Calculated properties

SrCaHf2O6 (Imm2)
functional: r2SCAN
remark: has imaginary modes
frequency of the most unstable phonon mode: -97 cm⁻¹
maximum phonon frequency: 819 cm⁻¹
zone-center wavenumber νLO of the highest longitudinal mode: 817 cm⁻¹

orthorhombic W2Na2O7 (Cmc21)
functional: r2SCAN
remark: has imaginary modes
frequency of the most unstable phonon mode: -73 cm⁻¹
maximum phonon frequency: 1000 cm⁻¹
zone-center wavenumber νLO of the highest longitudinal mode: 973 cm⁻¹

K2NaNiF6 (I4/mmm)
functional: r²SCAN+U
remark: has imaginary modes
frequency of the most unstable phonon mode: -27 cm⁻¹
maximum phonon frequency: 678 cm⁻¹
zone-center wavenumber νLO of the highest longitudinal mode: 678 cm⁻¹

cubic SnZrSr2O6 (Fm-3m)
functional: r2SCAN
remark: has imaginary modes
frequency of the most unstable phonon mode: -162 cm⁻¹
maximum phonon frequency: 842 cm⁻¹

CaAgCoF6 (Cc)
functional: r²SCAN+U
remark: has imaginary modes
frequency of the most unstable phonon mode: -17 cm⁻¹
maximum phonon frequency: 511 cm⁻¹
zone-center wavenumber νLO of the highest longitudinal mode: 501 cm⁻¹

hexagonal Rh3SmSi2 (P6/mmm)
functional: r2SCAN
remark: has imaginary modes
frequency of the most unstable phonon mode: -127 cm⁻¹
maximum phonon frequency: 478 cm⁻¹

monoclinic NbAg2F8 (C2/m)
functional: r²SCAN+rVV10
remark: has imaginary modes
frequency of the most unstable phonon mode: -61 cm⁻¹

ZrNbO4 (C2/m)
functional: r2SCAN
remark: has imaginary modes
frequency of the most unstable phonon mode: -112 cm⁻¹
maximum phonon frequency: 919 cm⁻¹
zone-center wavenumber νLO of the highest longitudinal mode: 919 cm⁻¹

TiSb(PO4)3 (R3c)
functional: r2SCAN
remark: has imaginary modes
frequency of the most unstable phonon mode: -76 cm⁻¹
maximum phonon frequency: 1284 cm⁻¹

W2MoTe6 (P3m1)
functional: r²SCAN+rVV10
remark: has imaginary modes
frequency of the most unstable phonon mode: -8 cm⁻¹
maximum phonon frequency: 293 cm⁻¹

CaAlTaO5 (C2/c)
functional: r2SCAN
remark: has imaginary modes
frequency of the most unstable phonon mode: -15 cm⁻¹
maximum phonon frequency: 949 cm⁻¹

cubic TaTl3S4 (I-43m)
functional: r²SCAN+rVV10
remark: has imaginary modes
frequency of the most unstable phonon mode: -7 cm⁻¹
maximum phonon frequency: 429 cm⁻¹